Relaxed structures from a DFT study of Sc on Si's site at the Si core of the basal 90° Shockley partial in SiC (P63mc)

They can include metastable forms and reference structures, such as a clean host or a free molecule. Learned potentials proposed many of the starting structures, and made any amorphous part.

The defect in the dipole's cell (C448ScSi447, net moment 1 μB), relaxed in r2SCAN:
896
Lattice="19.5527 -20.1928 -1.5565 17.7566 20.1928 1.5522 0 0 12.3107" pbc="T T T"
Si 8.978 -2.387 -0.186
C 8.893 -5.503 -0.064
C 17.571 -17.97 -0.007
Si 19.362 -17.344 -0.004
C 19.448 -15.45 -0.008
Si 15.929 -14.803 -0.006
Si 21.237 -14.824 -0.01
C 15.965 -12.911 -0.009
C 21.28 -12.919 -0.013
Si 14.2 -12.282 -0.011
Si 19.508 -12.289 -0.012
Si 24.851 -12.308 -0.02
C 14.203 -10.407 -0.013
C 19.521 -10.395 -0.013
C 24.867 -10.394 -0.016
Si 12.428 -9.795 -0.016
Si 17.742 -9.769 -0.013
Si 23.087 -9.75 -0.014
Si 28.435 -9.764 -0.017
C 12.414 -7.92 -0.021
C 17.725 -7.874 -0.013
C 23.086 -7.835 -0.013
C 28.45 -7.834 -0.011
Si 8.886 -7.352 -0.037
Si 14.174 -7.287 -0.014
Si 19.495 -7.24 -0.012
Si 24.871 -7.186 -0.013
Si 30.25 -7.228 -0.007
C 14.135 -5.408 -0.011
C 19.446 -5.347 -0.012
C 24.852 -5.266 -0.013
C 30.29 -5.327 -0.001
Si 10.649 -4.889 -0.021
Si 5.412 -4.81 -0.022
Si 15.879 -4.751 -0.009
Si 21.211 -4.701 -0.015
Si 32.107 -4.712 0
Si 26.648 -4.589 0.014
C 10.657 -3.057 -0.011
C 5.494 -2.924 -0.018
C 15.778 -2.858 -0.003
C 21.096 -2.804 -0.021
C 32.211 -2.814 0.008
Si 13.992 -2.256 0
Si 3.794 -2.237 0.013
Si 19.271 -2.195 -0.012
Si 30.44 -2.15 0.008
Si 24.683 -2.098 -0.013
C 13.785 -0.369 0.024
C 19.053 -0.309 -0.011
C 30.72 -0.264 0.012
C 36.007 -0.308 0.002
C 26.627 -2.62 0.051
C 4.056 -0.344 0.074
Si 5.932 0.244 0.124
Si 11.99 0.226 0.069
Si 27.292 0.511 0.293
Si 9.406 0.203 1.201
C 8.075 -3.027 1.362
Si 25.122 0.523 1.366
C 8.964 2.094 1.412
C 20.227 -17.98 1.539
Si 22.034 -17.362 1.54
C 22.114 -15.465 1.531
C 16.8 -15.436 1.532
Si 18.578 -14.81 1.531
Si 23.915 -14.85 1.522
C 13.321 -12.886 1.53
C 18.62 -12.913 1.528
C 23.951 -12.937 1.521
Si 16.852 -12.285 1.528
Si 22.176 -12.294 1.525
C 11.548 -10.412 1.524
C 16.86 -10.4 1.526
C 22.192 -10.391 1.525
C 27.54 -10.409 1.521
Si 9.773 -9.806 1.52
Si 15.083 -9.781 1.526
Si 20.41 -9.761 1.527
Si 25.763 -9.751 1.523
C 9.767 -7.941 1.509
C 15.066 -7.896 1.524
C 20.398 -7.859 1.527
C 25.768 -7.826 1.526
Si 11.533 -7.327 1.524
Si 16.828 -7.259 1.527
Si 22.175 -7.22 1.526
Si 27.556 -7.184 1.528
C 6.26 -5.453 1.515
C 11.514 -5.466 1.527
C 16.779 -5.372 1.529
C 22.131 -5.322 1.525
C 27.568 -5.258 1.536
Si 8.033 -4.876 1.456
Si 13.246 -4.79 1.527
Si 18.533 -4.726 1.527
Si 23.908 -4.666 1.523
Si 29.4 -4.663 1.537
C 2.894 -2.87 1.543
C 13.172 -2.899 1.539
C 18.419 -2.831 1.528
C 23.799 -2.769 1.512
C 29.474 -2.767 1.546
Si 6.376 -2.357 1.527
Si 11.399 -2.313 1.524
Si 16.614 -2.218 1.537
Si 21.95 -2.17 1.521
Si 33.144 -2.184 1.547
C 21.674 -0.29 1.525
C 33.385 -0.292 1.535
Si 19.88 0.333 1.536
Si 35.171 0.33 1.543
C 14.377 2.175 1.547
C 19.711 2.225 1.537
C 24.912 2.374 1.531
Si 5.177 2.797 1.546
Si 10.749 2.755 1.514
Si 16.147 2.821 1.541
Si 21.45 2.877 1.536
C 5.244 4.698 1.536
C 10.684 4.657 1.529
C 16.062 4.711 1.538
C 21.383 4.76 1.539
C 31.912 4.772 1.549
Si 7.052 5.307 1.508
Si 12.465 5.312 1.537
Si 17.83 5.358 1.538
Si 23.132 5.425 1.549
Si 28.417 5.453 1.547
C 7.075 7.23 1.526
C 12.442 7.222 1.539
C 17.794 7.252 1.539
C 23.109 7.298 1.544
C 28.42 7.32 1.542
Si 10.653 7.849 1.537
Si 16.01 7.868 1.54
Si 21.335 7.897 1.54
Si 26.647 7.919 1.543
C 10.659 9.766 1.542
C 16.008 9.762 1.543
C 21.326 9.772 1.54
C 26.643 9.78 1.535
Si 14.231 10.396 1.544
Si 19.556 10.4 1.541
Si 24.868 10.388 1.537
C 14.257 12.301 1.549
C 19.573 12.289 1.544
C 24.868 12.255 1.533
Si 16.045 12.926 1.548
Si 21.349 12.902 1.541
C 21.393 14.783 1.543
Si 27.689 -2.063 1.611
C 11.156 -0.423 1.59
C 1.346 -0.317 1.556
C 16.392 -0.332 1.554
Si 3.151 0.303 1.571
Si 14.569 0.283 1.58
Si 29.946 0.379 1.571
C 3.349 2.195 1.554
C 30.073 2.28 1.567
Si 31.846 2.884 1.554
Si 26.658 2.994 1.588
C 26.652 4.851 1.568
C 16.104 14.819 1.553
Si 17.898 15.449 1.552
C 18.013 17.345 1.56
Si 16.264 17.99 1.56
C 6.746 -0.521 1.76
C 28.168 -0.218 1.788
C 8.278 -0.527 2.473
Si 8.812 -2.358 2.905
Si 8.886 -7.339 3.043
C 8.882 -5.479 3.019
Si 10.622 -4.833 3.048
Si 24.694 -2.111 3.029
C 24.397 -0.23 2.964
Si 22.549 0.368 3.028
Si 7.937 2.718 2.972
C 7.95 4.641 3.026
C 17.571 -17.967 3.076
Si 19.36 -17.342 3.076
C 19.447 -15.448 3.071
Si 15.943 -14.786 3.072
Si 21.235 -14.822 3.069
C 15.973 -12.9 3.069
C 21.28 -12.919 3.065
Si 14.204 -12.282 3.07
Si 19.507 -12.289 3.067
Si 24.853 -12.31 3.057
C 14.206 -10.408 3.067
C 19.521 -10.395 3.066
C 24.868 -10.396 3.062
Si 12.431 -9.799 3.063
Si 17.741 -9.769 3.067
Si 23.086 -9.754 3.064
Si 28.435 -9.762 3.062
C 12.421 -7.929 3.058
C 17.724 -7.875 3.066
C 23.082 -7.841 3.065
C 28.447 -7.831 3.069
Si 14.176 -7.288 3.062
Si 19.493 -7.241 3.066
Si 24.865 -7.195 3.064
Si 30.243 -7.212 3.077
C 14.139 -5.409 3.062
C 19.443 -5.35 3.067
C 24.841 -5.283 3.062
C 30.274 -5.295 3.089
Si 5.413 -4.816 3.065
Si 15.88 -4.749 3.068
Si 21.208 -4.705 3.064
Si 32.1 -4.703 3.08
Si 26.633 -4.616 3.065
C 5.5 -2.938 3.074
C 10.579 -2.938 3.055
C 15.776 -2.855 3.075
C 21.091 -2.812 3.061
C 32.197 -2.809 3.091
C 26.58 -2.686 3.06
Si 13.983 -2.25 3.083
Si 3.788 -2.247 3.083
Si 19.269 -2.198 3.068
Si 30.427 -2.113 3.088
C 13.7 -0.368 3.137
C 3.971 -0.348 3.115
C 19.042 -0.314 3.069
C 30.829 -0.251 3.064
C 36.015 -0.305 3.09
Si 5.765 0.241 3.148
Si 0.508 0.32 3.102
Si 17.243 0.311 3.082
Si 32.574 0.354 3.079
C 6.064 2.132 3.069
C 11.659 2.117 3.085
C 17.062 2.204 3.078
C 32.706 2.25 3.088
C 22.343 2.254 3.067
C 27.519 2.387 3.142
Si 13.449 2.78 3.087
Si 18.813 2.847 3.073
Si 24.063 2.933 3.079
Si 34.479 2.866 3.085
Si 29.273 2.997 3.098
C 13.373 4.678 3.078
C 18.731 4.733 3.075
C 24.02 4.806 3.086
C 29.292 4.85 3.085
Si 9.755 5.277 3.064
Si 15.152 5.333 3.079
Si 20.488 5.382 3.075
Si 31.063 5.431 3.086
Si 25.772 5.456 3.095
C 9.755 7.205 3.074
C 15.12 7.236 3.079
C 20.456 7.269 3.077
C 25.761 7.321 3.084
Si 7.976 7.862 3.068
Si 13.332 7.855 3.08
Si 18.678 7.882 3.078
Si 23.989 7.916 3.08
Si 29.306 7.916 3.081
C 13.334 9.759 3.083
C 18.671 9.767 3.08
C 23.982 9.779 3.076
Si 11.557 10.409 3.084
Si 16.898 10.398 3.082
Si 22.21 10.397 3.078
C 11.579 12.327 3.092
C 16.922 12.295 3.086
C 22.218 12.276 3.079
Si 13.376 12.94 3.09
Si 18.702 12.919 3.085
Si 23.992 12.872 3.072
C 13.429 14.837 3.097
C 18.759 14.808 3.089
Si 20.544 15.429 3.086
Si 15.236 15.46 3.095
C 15.35 17.356 3.102
Si 18.917 17.979 3.099
Si 11.82 0.217 3.186
Si 27.874 0.578 3.451
Si 8.339 0.213 4.294
C 8.061 -3.006 4.495
Si 29.975 0.535 4.519
C 8.793 2.081 4.503
C 20.221 -17.979 4.616
Si 22.029 -17.359 4.616
C 22.112 -15.463 4.607
C 16.797 -15.438 4.612
Si 18.575 -14.812 4.612
Si 23.913 -14.849 4.598
C 13.317 -12.895 4.608
C 18.619 -12.914 4.608
C 23.95 -12.937 4.597
Si 16.851 -12.286 4.61
Si 22.175 -12.295 4.603
C 11.548 -10.414 4.603
C 16.859 -10.401 4.608
C 22.192 -10.392 4.604
C 27.54 -10.409 4.598
Si 9.773 -9.808 4.596
Si 15.083 -9.78 4.606
Si 20.409 -9.761 4.605
Si 25.762 -9.752 4.601
C 9.768 -7.944 4.582
C 15.066 -7.895 4.604
C 20.398 -7.858 4.605
C 25.765 -7.827 4.604
Si 11.531 -7.325 4.588
Si 16.828 -7.259 4.605
Si 22.175 -7.22 4.604
Si 27.551 -7.18 4.608
C 6.261 -5.46 4.597
C 11.512 -5.46 4.581
C 16.779 -5.372 4.607
C 22.133 -5.321 4.603
C 27.544 -5.249 4.616
Si 8.024 -4.867 4.555
Si 13.253 -4.801 4.602
Si 18.533 -4.726 4.607
Si 23.912 -4.665 4.599
Si 29.35 -4.607 4.613
C 2.897 -2.864 4.625
C 13.186 -2.92 4.611
C 18.42 -2.833 4.609
C 23.817 -2.759 4.588
C 29.345 -2.629 4.616
Si 11.418 -2.367 4.624
Si 6.38 -2.298 4.61
Si 16.616 -2.218 4.614
Si 21.958 -2.168 4.594
Si 33.143 -2.179 4.62
C 16.406 -0.332 4.621
C 21.695 -0.287 4.567
C 33.38 -0.288 4.627
Si 14.594 0.285 4.638
Si 19.889 0.332 4.594
Si 35.166 0.334 4.63
Si 25.095 0.402 4.551
C 3.362 2.19 4.639
C 14.393 2.178 4.621
C 19.711 2.224 4.608
C 24.941 2.299 4.612
C 30.136 2.39 4.629
Si 10.679 2.682 4.598
Si 5.197 2.783 4.63
Si 16.154 2.824 4.617
Si 21.449 2.874 4.602
Si 31.886 2.931 4.628
C 10.651 4.617 4.609
C 5.251 4.688 4.617
C 16.066 4.713 4.616
C 21.382 4.758 4.61
C 31.934 4.805 4.624
C 26.647 4.851 4.636
Si 7.059 5.294 4.588
Si 12.448 5.292 4.614
Si 17.832 5.359 4.615
Si 23.129 5.428 4.611
Si 28.417 5.45 4.63
C 7.077 7.222 4.604
C 12.433 7.211 4.617
C 17.795 7.253 4.617
C 23.107 7.301 4.615
C 28.42 7.318 4.622
Si 10.65 7.85 4.614
Si 16.011 7.869 4.618
Si 21.334 7.898 4.616
Si 26.647 7.921 4.62
C 10.658 9.766 4.619
C 16.008 9.762 4.62
C 21.325 9.773 4.617
C 26.642 9.78 4.612
Si 14.232 10.398 4.622
Si 19.556 10.4 4.619
Si 24.868 10.392 4.614
C 14.259 12.303 4.627
C 19.573 12.289 4.622
C 24.869 12.26 4.61
Si 16.046 12.926 4.626
Si 21.348 12.902 4.62
C 16.107 14.819 4.631
C 21.392 14.782 4.622
Si 17.9 15.45 4.63
C 18.016 17.347 4.639
Si 16.268 17.991 4.64
Si 27.381 -2.06 4.652
C 6.595 -0.402 4.69
C 1.359 -0.316 4.653
C 26.834 -0.233 4.735
Si 3.178 0.299 4.673
Si 26.654 2.996 4.651
C 11.026 -0.537 4.834
C 9.485 -0.556 5.512
Si 8.978 -2.387 5.97
Si 15.923 -14.806 6.149
Si 21.234 -14.825 6.148
C 15.963 -12.914 6.146
C 21.279 -12.921 6.144
Si 14.198 -12.287 6.148
Si 19.507 -12.29 6.146
Si 24.851 -12.309 6.136
C 14.202 -10.41 6.144
C 19.521 -10.396 6.145
C 24.866 -10.395 6.14
Si 12.428 -9.796 6.141
Si 17.742 -9.77 6.146
Si 23.085 -9.754 6.142
Si 28.434 -9.762 6.139
C 12.414 -7.92 6.135
C 17.726 -7.874 6.145
C 23.08 -7.842 6.143
C 28.447 -7.83 6.145
Si 8.886 -7.353 6.119
Si 14.174 -7.287 6.142
Si 19.495 -7.24 6.145
Si 24.862 -7.196 6.143
Si 30.243 -7.215 6.137
C 8.893 -5.504 6.091
C 14.135 -5.409 6.145
C 19.446 -5.348 6.145
C 24.835 -5.284 6.147
C 30.274 -5.301 6.133
Si 10.648 -4.889 6.135
Si 5.412 -4.81 6.134
Si 15.879 -4.751 6.146
Si 21.212 -4.701 6.143
Si 32.094 -4.697 6.146
C 10.657 -3.058 6.145
C 5.494 -2.925 6.138
C 21.101 -2.803 6.141
C 32.18 -2.795 6.143
Si 19.274 -2.195 6.146
Si 30.398 -2.104 6.139
C 19.06 -0.31 6.147
C 24.234 -0.255 6.074
C 30.695 -0.22 6.109
Si 22.481 0.364 6.113
Si 32.507 0.363 6.142
C 11.686 2.119 6.14
C 22.33 2.257 6.136
Si 7.949 2.722 6.091
Si 24.043 2.962 6.124
C 7.954 4.644 6.125
C 24.012 4.824 6.142
Si 9.755 5.28 6.143
Si 7.976 7.862 6.146
C 17.56 -17.971 6.157
Si 19.355 -17.346 6.156
C 19.444 -15.452 6.151
Si 26.626 -4.627 6.17
C 15.779 -2.859 6.153
C 26.563 -2.708 6.213
Si 13.992 -2.257 6.156
Si 3.794 -2.237 6.169
Si 24.66 -2.115 6.152
C 13.785 -0.369 6.18
C 4.056 -0.344 6.231
C 36 -0.305 6.173
Si 11.99 0.226 6.224
Si 0.492 0.322 6.181
Si 17.241 0.311 6.162
C 6.095 2.141 6.185
C 17.062 2.203 6.157
C 32.693 2.251 6.168
C 27.489 2.377 6.192
Si 13.461 2.792 6.151
Si 18.816 2.845 6.15
Si 29.255 2.948 6.174
Si 34.471 2.863 6.168
C 13.378 4.685 6.154
C 18.733 4.732 6.153
C 29.281 4.819 6.169
Si 15.155 5.337 6.153
Si 20.491 5.381 6.151
Si 31.053 5.418 6.164
Si 25.77 5.462 6.166
C 9.756 7.207 6.151
C 15.121 7.237 6.156
C 20.458 7.268 6.154
C 25.761 7.325 6.159
Si 13.332 7.855 6.155
Si 18.679 7.881 6.156
Si 23.988 7.916 6.154
Si 29.305 7.914 6.161
C 13.335 9.759 6.158
C 18.671 9.767 6.158
C 23.981 9.78 6.152
Si 11.557 10.408 6.158
Si 16.899 10.398 6.16
Si 22.21 10.397 6.155
C 11.581 12.323 6.162
C 16.923 12.295 6.164
C 22.218 12.275 6.157
Si 13.376 12.941 6.165
Si 18.703 12.92 6.163
Si 23.993 12.869 6.151
C 13.429 14.839 6.171
C 18.76 14.809 6.167
Si 20.544 15.432 6.165
Si 15.235 15.461 6.17
C 15.348 17.358 6.176
Si 18.919 17.98 6.181
Si 5.932 0.244 6.28
Si 27.203 0.555 6.394
Si 9.406 0.203 7.356
C 8.076 -3.027 7.517
Si 25.023 0.591 7.501
Si 8.033 -4.877 7.612
C 28.208 -0.333 7.559
C 8.964 2.094 7.568
C 20.223 -17.982 7.695
Si 22.032 -17.363 7.696
C 22.113 -15.466 7.687
C 16.786 -15.446 7.689
Si 23.914 -14.851 7.678
Si 18.568 -14.816 7.688
C 13.315 -12.904 7.686
C 18.615 -12.918 7.685
C 23.951 -12.937 7.677
Si 16.846 -12.293 7.685
Si 22.175 -12.294 7.682
C 11.548 -10.416 7.681
C 16.858 -10.405 7.684
C 22.193 -10.391 7.683
C 27.54 -10.409 7.676
Si 9.773 -9.809 7.676
Si 15.083 -9.784 7.682
Si 20.41 -9.76 7.683
Si 25.763 -9.752 7.679
C 9.767 -7.944 7.665
C 15.067 -7.898 7.68
C 20.399 -7.857 7.684
C 25.769 -7.826 7.682
Si 11.532 -7.328 7.68
Si 16.828 -7.259 7.683
Si 22.177 -7.218 7.682
Si 27.556 -7.184 7.69
C 6.26 -5.454 7.671
C 11.513 -5.466 7.683
C 16.779 -5.372 7.685
C 22.135 -5.318 7.684
C 27.569 -5.255 7.7
Si 13.246 -4.79 7.683
Si 18.533 -4.725 7.684
Si 23.912 -4.661 7.687
Si 29.409 -4.679 7.691
C 2.893 -2.87 7.699
C 13.171 -2.899 7.694
C 18.419 -2.831 7.685
C 23.808 -2.755 7.696
C 29.491 -2.796 7.694
Si 6.376 -2.357 7.682
Si 11.399 -2.313 7.68
Si 16.614 -2.218 7.693
Si 21.954 -2.165 7.686
Si 33.123 -2.183 7.691
Si 27.715 -2.117 7.656
C 11.156 -0.423 7.746
C 1.345 -0.317 7.715
C 16.393 -0.332 7.709
C 21.703 -0.282 7.68
C 33.32 -0.288 7.702
Si 3.151 0.303 7.728
Si 14.569 0.283 7.735
Si 19.891 0.336 7.69
Si 35.137 0.331 7.706
Si 29.887 0.382 7.684
C 3.348 2.195 7.71
C 14.379 2.176 7.702
C 19.715 2.226 7.689
C 30.056 2.269 7.71
C 24.877 2.424 7.679
Si 5.177 2.797 7.702
Si 10.749 2.755 7.669
Si 16.148 2.821 7.696
Si 21.452 2.88 7.678
Si 31.828 2.878 7.706
Si 26.646 3.014 7.737
C 5.244 4.698 7.692
C 10.684 4.657 7.685
C 16.063 4.711 7.694
C 21.386 4.761 7.689
C 31.906 4.766 7.702
C 26.643 4.868 7.705
Si 7.052 5.307 7.664
Si 12.465 5.313 7.693
Si 17.832 5.357 7.692
Si 23.134 5.428 7.689
Si 28.416 5.444 7.71
C 7.075 7.23 7.681
C 12.441 7.222 7.694
C 17.795 7.252 7.694
C 23.111 7.3 7.692
C 28.421 7.314 7.7
Si 10.652 7.85 7.691
Si 16.01 7.868 7.696
Si 21.336 7.897 7.693
Si 26.648 7.917 7.699
C 10.658 9.766 7.695
C 16.008 9.762 7.698
C 21.326 9.772 7.694
C 26.643 9.778 7.69
Si 14.231 10.397 7.698
Si 19.557 10.4 7.697
Si 24.868 10.387 7.692
C 14.258 12.302 7.702
C 19.574 12.289 7.7
C 24.868 12.254 7.688
Si 16.045 12.927 7.703
Si 21.349 12.902 7.697
C 16.104 14.82 7.707
C 21.394 14.783 7.699
Si 17.898 15.45 7.707
C 18.011 17.346 7.716
Si 16.262 17.992 7.716
C 6.747 -0.522 7.915
C 8.279 -0.527 8.628
Si 8.812 -2.358 9.061
Si 7.938 2.718 9.127
C 17.557 -17.973 9.229
Si 19.352 -17.346 9.23
C 19.442 -15.452 9.226
Si 15.92 -14.81 9.227
Si 21.232 -14.824 9.224
C 15.962 -12.917 9.225
C 21.278 -12.92 9.221
Si 14.198 -12.291 9.223
Si 19.505 -12.291 9.223
Si 24.853 -12.31 9.213
C 14.204 -10.414 9.221
C 19.521 -10.396 9.222
C 24.869 -10.395 9.218
Si 12.431 -9.801 9.218
Si 17.741 -9.771 9.222
Si 28.435 -9.764 9.218
Si 23.089 -9.749 9.22
C 12.421 -7.931 9.213
C 17.725 -7.876 9.222
C 23.09 -7.831 9.221
C 28.449 -7.835 9.226
Si 8.885 -7.34 9.199
Si 14.176 -7.288 9.217
Si 19.495 -7.24 9.222
Si 24.876 -7.184 9.221
Si 30.251 -7.231 9.226
C 8.882 -5.48 9.174
C 14.138 -5.41 9.218
C 19.444 -5.348 9.223
C 24.863 -5.256 9.222
C 30.29 -5.334 9.232
Si 5.413 -4.816 9.22
Si 10.622 -4.834 9.203
Si 15.879 -4.749 9.223
Si 21.21 -4.701 9.221
Si 32.104 -4.713 9.23
Si 26.665 -4.58 9.237
C 5.5 -2.939 9.229
C 10.579 -2.939 9.21
C 15.775 -2.855 9.229
C 21.091 -2.807 9.22
C 32.202 -2.814 9.237
Si 13.982 -2.25 9.238
Si 3.788 -2.247 9.238
Si 19.269 -2.196 9.224
Si 30.428 -2.158 9.241
Si 24.724 -2.095 9.211
C 19.047 -0.312 9.221
C 35.998 -0.307 9.243
C 24.449 -0.187 9.156
Si 17.244 0.312 9.236
Si 22.541 0.394 9.199
C 6.065 2.131 9.224
C 11.659 2.117 9.24
C 17.065 2.205 9.233
C 32.665 2.234 9.247
C 22.334 2.268 9.223
Si 13.449 2.78 9.242
Si 18.817 2.849 9.228
Si 29.199 2.91 9.249
Si 34.452 2.855 9.245
Si 24.032 2.985 9.226
C 7.95 4.641 9.181
C 13.373 4.678 9.233
C 18.735 4.734 9.23
C 24.012 4.838 9.237
C 29.279 4.8 9.244
Si 9.755 5.277 9.219
Si 15.153 5.333 9.234
Si 20.492 5.383 9.23
Si 31.042 5.404 9.242
C 9.756 7.205 9.229
C 15.12 7.235 9.235
C 20.459 7.269 9.232
C 25.763 7.319 9.241
Si 7.976 7.862 9.223
Si 13.332 7.855 9.235
Si 18.679 7.881 9.233
Si 23.99 7.912 9.235
Si 29.305 7.909 9.238
C 13.334 9.759 9.237
C 18.671 9.767 9.235
C 23.982 9.777 9.231
Si 11.557 10.409 9.233
Si 16.899 10.398 9.237
Si 22.21 10.396 9.233
C 11.578 12.326 9.235
C 16.922 12.295 9.241
C 22.219 12.275 9.235
Si 13.374 12.942 9.239
Si 18.702 12.919 9.24
Si 23.993 12.871 9.228
C 13.424 14.841 9.241
C 18.759 14.808 9.244
Si 20.543 15.429 9.241
Si 15.231 15.463 9.245
C 15.336 17.362 9.249
C 26.67 -2.567 9.253
C 13.7 -0.368 9.292
C 3.973 -0.349 9.269
C 30.66 -0.266 9.259
Si 5.766 0.241 9.303
Si 11.82 0.217 9.341
Sc 27.02 0.224 9.259
Si 0.499 0.319 9.256
Si 32.475 0.346 9.251
C 27.453 2.375 9.251
Si 25.778 5.454 9.252
Si 18.915 17.979 9.255
Si 8.34 0.213 10.449
C 9.768 -7.945 10.737
Si 11.531 -7.326 10.743
C 11.512 -5.46 10.736
Si 8.024 -4.868 10.71
C 8.061 -3.007 10.651
C 23.831 -2.745 10.743
C 21.694 -0.28 10.725
Si 19.884 0.335 10.749
C 8.793 2.081 10.658
Si 7.059 5.294 10.743
C 20.223 -17.98 10.767
Si 22.03 -17.36 10.769
C 22.113 -15.464 10.76
C 16.79 -15.444 10.766
Si 18.571 -14.815 10.765
Si 23.914 -14.848 10.753
C 13.316 -12.901 10.764
C 18.616 -12.917 10.762
C 23.951 -12.936 10.752
Si 16.848 -12.291 10.762
Si 22.176 -12.293 10.757
C 11.548 -10.416 10.757
C 16.858 -10.404 10.76
C 22.194 -10.389 10.758
C 27.54 -10.411 10.754
Si 9.773 -9.809 10.751
Si 15.083 -9.781 10.759
Si 20.411 -9.759 10.76
Si 25.764 -9.75 10.756
C 15.066 -7.895 10.758
C 20.402 -7.855 10.76
C 25.77 -7.823 10.76
Si 16.827 -7.259 10.76
Si 22.18 -7.215 10.76
Si 27.555 -7.178 10.764
C 6.261 -5.46 10.752
C 16.778 -5.372 10.761
C 22.141 -5.313 10.758
C 27.566 -5.237 10.776
Si 13.252 -4.801 10.757
Si 18.532 -4.725 10.761
Si 23.921 -4.652 10.756
Si 29.405 -4.672 10.772
C 2.896 -2.864 10.779
C 13.186 -2.921 10.766
C 18.417 -2.832 10.762
C 29.478 -2.779 10.782
Si 11.418 -2.366 10.78
Si 6.38 -2.298 10.765
Si 16.614 -2.218 10.768
Si 21.96 -2.162 10.75
Si 33.14 -2.188 10.776
C 6.595 -0.402 10.845
C 1.359 -0.318 10.802
C 16.405 -0.332 10.774
C 33.344 -0.296 10.776
Si 3.178 0.298 10.826
Si 14.594 0.285 10.792
Si 35.145 0.329 10.779
Si 29.813 0.384 10.822
Si 24.931 0.56 10.82
C 3.363 2.189 10.793
C 14.394 2.178 10.775
C 19.711 2.226 10.766
C 30.038 2.268 10.795
C 24.881 2.395 10.78
Si 10.68 2.682 10.753
Si 5.197 2.782 10.785
Si 16.155 2.824 10.772
Si 21.448 2.881 10.768
Si 31.815 2.872 10.785
Si 26.657 2.959 10.796
C 10.651 4.617 10.764
C 5.251 4.688 10.772
C 16.067 4.713 10.771
C 21.384 4.762 10.77
C 26.645 4.835 10.798
C 31.902 4.761 10.782
Si 12.448 5.292 10.769
Si 17.834 5.359 10.77
Si 23.13 5.435 10.776
Si 28.414 5.43 10.782
C 7.078 7.222 10.759
C 12.434 7.211 10.771
C 17.797 7.253 10.772
C 23.108 7.304 10.774
C 28.42 7.306 10.777
Si 10.651 7.85 10.768
Si 16.012 7.869 10.773
Si 21.334 7.899 10.772
Si 26.649 7.914 10.778
C 10.659 9.767 10.773
C 16.008 9.762 10.775
C 21.325 9.773 10.772
C 26.643 9.775 10.768
Si 14.231 10.398 10.775
Si 19.556 10.4 10.775
Si 24.869 10.388 10.769
C 14.257 12.303 10.778
C 19.573 12.289 10.778
C 24.869 12.258 10.766
Si 16.044 12.927 10.779
Si 21.348 12.901 10.775
C 16.103 14.821 10.783
C 21.392 14.781 10.778
Si 17.897 15.451 10.784
C 18.01 17.348 10.792
Si 16.259 17.991 10.792
Si 27.696 -2.07 10.88
C 11.026 -0.537 10.989
C 28.053 -0.263 11.085
C 9.485 -0.556 11.667
Si 7.949 2.722 12.246
C 24.201 -0.257 12.27
Si 0.496 0.321 12.328
Si 17.237 0.312 12.316
Si 32.515 0.347 12.32
Si 22.458 0.366 12.29
C 6.096 2.141 12.34
C 11.686 2.119 12.295
C 17.061 2.204 12.313
C 32.677 2.237 12.321
C 22.326 2.259 12.307
Si 13.461 2.792 12.306
Si 18.815 2.845 12.309
Si 29.235 2.932 12.34
Si 34.461 2.857 12.32
Si 24.034 2.98 12.324
C 7.954 4.644 12.28
C 13.378 4.685 12.308
C 18.733 4.732 12.309
C 24.009 4.834 12.318
C 29.28 4.808 12.326
Si 9.755 5.28 12.299
Si 15.155 5.336 12.308
Si 20.491 5.382 12.31
Si 25.776 5.449 12.329
Si 31.047 5.409 12.32
C 9.757 7.208 12.306
C 15.122 7.237 12.311
C 20.458 7.269 12.311
C 25.763 7.316 12.319
Si 7.976 7.862 12.301
Si 13.333 7.854 12.31
Si 18.679 7.881 12.312
Si 23.99 7.911 12.314
Si 29.305 7.912 12.313
C 13.336 9.757 12.313
C 18.671 9.767 12.313
C 23.982 9.777 12.309
Si 11.559 10.404 12.314
Si 16.898 10.398 12.315
Si 22.21 10.396 12.311
C 11.583 12.315 12.32
C 16.921 12.296 12.318
C 22.219 12.274 12.312
Si 13.377 12.937 12.32
Si 18.702 12.92 12.317
Si 23.993 12.868 12.306
C 13.431 14.834 12.325
C 18.758 14.809 12.321
Si 20.543 15.432 12.319
Si 15.235 15.46 12.325
C 15.347 17.357 12.331
Si 18.917 17.98 12.334
C 27.482 2.365 12.376
